DFT results

RhSi (P21/c)
functional: r2SCAN0
calculated least direct gap: 1.51 eV